compound, case, theory, remark, result
zinc-blende InP, "complex formed by P-site O and P-site N, charge +1, atom: N with 4 In at 2.19 to 2.28 Å, part of the defect", HSE06 ΔSCF on r2SCAN geometries, such values missed their lab check; one k-point can split like atoms by about 0.3 eV, N 1s binding energy minus that of nitrogen substituting for phosphorus in charge state 0 0.37 eV
bare GaAs (110) substrate, "N atom (bonded to 2 C and Zr; one of 2 alike) of intact adsorbed ZrCp(NMe2)3, coverage = 0.74/nm2", PBEsol ΔSCF on r2SCAN+rVV10 geometries, not checked against measurements, "nitrogen 1s core-level binding-energy shift relative to gas-phase CpZr(NMe2)3 N bonded to 2 C and Zr, averaged over 3 atoms 0.04 eV"
hydroxylated anatase TiO2(001) surface (4.7 terminal OH/nm²), "N atom (in C8H26N4Zr; bonded to H, 2 C and Zr; donating an H bond to O; one of 2 alike) of reacted Zr(NMe2)4 (turned into C8H26N4Zr (with H2 from the slab, on O)), coverage = 0.78/nm2", HSE06 ΔSCF on r2SCAN+rVV10 geometries, not checked against measurements; the real surface's full reconstruction is left out; other products may be lower, change in N 1s binding energy from that of N bonded to 2 C and Zr in tetrakis(dimethylamino)zirconium vapour 2.21 eV
"ZrO2(-111) (monoclinic, hydroxylated, bridging OH at 4.5 nm⁻²)", "N atom (bonded to 2 C and Hf, and to Zr of the surface; one of 2 alike) of intact adsorbed HfCp(NMe2)3, coverage = 0.75/nm2", r2SCAN ΔSCF on r2SCAN+rVV10 geometries, "not checked against measurements; partly dissociated, with a bond stretched by over 18%; at best metastable, as a reacted form is lower; a bond of the surface opens", "core-level N 1s binding-energy shift relative to N bonded to 2 C and Hf in gaseous HfCp(NMe2)3, a mean over 3 such atoms -0.37 eV; initial-state component of the N 1s core-level shift (CLS) with respect to N bonded to 2 C and Hf in the free HfCp(NMe2)3 molecule, averaged over the 3 such atoms 0.77 eV; final-state (screening) part of the N 1s shift relative to N bonded to 2 C and Hf in gaseous HfCp(NMe2)3, a mean over 3 such atoms -1.14 eV"
"bare NiSi (010) substrate (Pnma axes, b < a, c)", "N atom (bonded to 2 C and Hf, and to Ni of the surface) of intact adsorbed HfCp(NMe2)3, coverage = 0.44/nm2", PBEsol ΔSCF on r2SCAN+rVV10 geometries, "not checked against measurements; the thin slab distorts; the surface is metastable, as it has a lower form", "core-level N 1s binding-energy shift (relative to N bonded to 2 C and Hf in gaseous HfCp(NMe2)3, a mean over 3 such atoms, after adding the adsorbate-free surface's work function) 0.68 eV"
Si3N4/Al0.25Ga0.75N system (polar Al0.25Ga0.75N orientations), N atom (bonded to 1 H at 1.02 Å and 2 Si at 1.75 to 1.81 Å; 2.7 Å from the defect's centre; 2.2 Å into the amorphous Si3N4 from the interface at the N face (000-1) of Al0.25Ga0.75N) at an N vacancy (charge -1; 3.7 Å into the amorphous Si3N4 from the interface at the N face (000-1) of Al0.25Ga0.75N) in a stack, HSE06 ΔSCF, atoms' shifts narrowly missed their lab check; one small model of the interface; includes this model's interface dipole, ΔE_B(N 1s) with respect to the mean E_B inside the Al0.25Ga0.75N without the defect 0.32 eV
bare TiN (100) substrate, "N atom (in C3H10NSi; bonded to H and Si, and to Ti of the surface) of the adsorbed product of the step SiMe3(NHSiMe3) → SiMe3* + NHSiMe3*, coverage = 0.86/nm2", r2SCAN ΔSCF on r2SCAN+rVV10 geometries, not checked against measurements; the program warned about the relaxation's electronic state; the product may have lower forms; the hole is probably overscreened in this small cell, "core-level N 1s binding-energy shift (relative to N bonded to H and 2 Si in gaseous SiMe3(NHSiMe3), after adding the adsorbate-free surface's work function) -3.12 eV; final-state (screening) part of the N 1s shift (relative to N bonded to H and 2 Si in gaseous SiMe3(NHSiMe3), after adding the adsorbate-free surface's work function) -2.41 eV"